DFT results

formula, symmetry, system, method, remark, result
Lu2GeO5, C2/c, -, r²SCAN, -, square root of the a-axis mean-square displacement of O at 298 K 0.093 Å; √⟨u_b²⟩ of O at 298 K 0.092 Å; u_rms of O along c at 298 K 0.098 Å
IrAl3, P63/mmc, -, r²SCAN, -, Ir RMS displacement per axis at 0 K 0.029 Å; Al RMS displacement per axis at 0 K 0.051 Å
Ru2SbAs3, "Pm, No. 6", -, HSE06 + spin-orbit coupling, -, "Seebeck coefficient α without doping (third most conductive axis, T = 300 K) 230 μV K⁻¹; Seebeck coefficient α without doping (third most conductive axis, T = 600 K) 116 μV K⁻¹; Seebeck coefficient α without doping (third most conductive axis, T = 900 K) 55 μV K⁻¹"
C14 TaCo2, P63/mmc, at 600 K, r²SCAN, -, 50% thermal conductivity accumulation frequency at 100 nm grain size 134 cm⁻¹; 90% thermal conductivity accumulation frequency at 100 nm grain size 228 cm⁻¹
alpha-GeS, -, -, r²SCAN+rVV10, -, phonon free energy Fph(50 K) 33 meV/atom; phonon free energy Fph(100 K) 29 meV/atom; phonon free energy Fph(200 K) 11 meV/atom; phonon free energy Fph(298 K) -19 meV/atom; phonon free energy Fph(600 K) -150 meV/atom; phonon free energy Fph(1000 K) -384 meV/atom
Sr2RhO4, "I41/acd, No. 142", -, r²SCAN, -, Δa/a (%) per 1% ΔV/V 0.34; percent change in lattice parameter c per 1% change in volume 0.33
PtSi3P2, P1, holes, r²SCAN + spin-orbit coupling, "The undoped crystal's own electrons and holes change the coefficient by 10 μV/K or more up to 10¹⁹ per cm³ at 900 K, and the second set's often at heavier doping and lower temperature too. Those values hang on the gap, and on giving electrons and holes the same relaxation time. r2SCAN usually makes a gap too narrow. HSE06 gives these bands a gap of 1.00 eV", (PF/τ)_max (300 K) 10 ×10¹⁰ W/(m K² s); (PF/τ)_max (600 K) 29 ×10¹⁰ W/(m K² s); (PF/τ)_max (900 K) 48 ×10¹⁰ W/(m K² s)
Y3Mg3PdCuZn, P-6, -, r²SCAN, -, critical temperature Tc (Coulomb pseudopotential μ* = 0.10) 0.91 K; critical temperature Tc (Coulomb pseudopotential μ* = 0.16) 0.19 K